Computed values

CrTi6C4Zr in P-6m2 / PBE / ΔH$_{f}$ -0.57 eV/atom
Mo$_{3}$TaN$_{4}$ in C2/m, monoclinic / PET-OMAD-S (machine-learned potential) / ΔH$_{f}$ -0.76 eV/atom
Ag$_{2}$Ba$_{2}$CS in P$\bar{6}$m2, hexagonal / PET-OMAD-S (machine-learned potential) / ΔH$_{f}$ -0.08 eV/atom
AlGaP2 in Ima2 / PBE / ΔH$_{f}$ -0.53 eV/atom
ZnCdMg$_{2}$Se$_{4}$ in P4/mmm, tetragonal / PBEsol / ΔH$_{f}$ -0.83 eV/atom
yttrium niobate (YNbO$_{4}$) in Pmn2$_{1}$, orthorhombic / PBE+rVV10L (remark: doubtful: it includes the strain energy of another functional's geometry) / ΔH$_{f}$ -2.97 eV/atom
Al$_{2}$CoRh in P4/mmm, tetragonal / AM05 (remark: doubtful: it includes the strain energy of another functional's geometry) / ΔH$_{f}$ -0.84 eV/atom
W$_{3}$HfN$_{4}$ in Cmmm, orthorhombic / vdW-DF-C09 / ΔH$_{f}$ -0.73 eV/atom
NbTa$_{5}$ in Pmmm, orthorhombic / PET-MAD-S 1.6 (machine-learned potential) / ΔH$_{f}$ 0.16 eV/atom
Mo$_{3}$Zr$_{3}$C$_{4}$Si$_{2}$ in P$\bar{3}$m1, trigonal / PBEsol (remark: doubtful: it includes the strain energy of another functional's geometry) / ΔH$_{f}$ -0.53 eV/atom
V$_{4}$Hf$_{2}$Tm$_{2}$Si$_{7}$ in I4/mmm, tetragonal / PBE / ΔH$_{f}$ -0.60 eV/atom
h-boron nitride in P6$_{3}$/mmc, hexagonal / PBE (remark: doubtful: it includes the strain energy of another functional's geometry) / ΔH$_{f}$ -1.27 eV/atom; vs experiment: formation enthalpy -254.4 kJ/mol (hexagonal, 298 K)
SnS2 in I-42d / r²SCAN (remark: doubtful: it includes the strain energy of another functional's geometry) / ΔH$_{f}$ -0.42 eV/atom; vs experiment: SnS2 (P-3m1): formation enthalpy -154 kJ/mol (298 K)
Bi$_{2}$ZrSnBr$_{2}$, free-standing 2D crystal / PBEsol / ΔH$_{f}$ -0.46 eV/atom
ordered Sn$_{0.5}$Ge$_{0.25}$Si$_{0.25}$ in R3m, rhombohedral / PBE (remark: doubtful: it includes the strain energy of another functional's geometry) / ΔH$_{f}$ 0.19 eV/atom
In$_{3}$SbTe$_{6}$, free-standing 2D crystal / optB86b-vdW (remark: doubtful: it includes the strain energy of another functional's geometry) / ΔH$_{f}$ -0.13 eV/atom
Zn$_{3}$Cd$_{2}$MgO$_{6}$ in Cm, monoclinic / PBEsol / ΔH$_{f}$ -1.52 eV/atom
Al$_{3}$GaP$_{3}$As in Pmm2, orthorhombic / r²SCAN (remark: doubtful: it includes the strain energy of another functional's geometry) / ΔH$_{f}$ -0.65 eV/atom
Au3Ag4In5 in Cm / PBEsol+D3(BJ) (remark: doubtful: it includes the strain energy of another functional's geometry) / ΔH$_{f}$ -0.06 eV/atom
zinc silicon nitride (ZnSiN$_{2}$) in P$\bar{6}$m2, hexagonal / PET-MAD-S 1.6 (machine-learned potential) / ΔH$_{f}$ 0.32 eV/atom
Ti$_{3}$CaBa$_{2}$O$_{9}$ in Amm2, orthorhombic / PBEsol (remark: doubtful: it includes the strain energy of another functional's geometry) / ΔH$_{f}$ -3.19 eV/atom
VTaK$_{2}$O$_{6}$ in Amm2, orthorhombic / LDA (remark: doubtful: it includes the strain energy of another functional's geometry) / ΔH$_{f}$ -2.91 eV/atom
lutetium tantalate (LuTaO$_{4}$) in Pnc2, orthorhombic / r2SCAN+rVV10 (remark: doubtful: it relaxed to a cell whose proportions differ from the given one's by over 8%) / ΔH$_{f}$ -3.57 eV/atom
Pb$_{3}$Ge$_{5}$ in C222, orthorhombic / LDA (remark: doubtful: it includes the strain energy of another functional's geometry) / ΔH$_{f}$ 0.21 eV/atom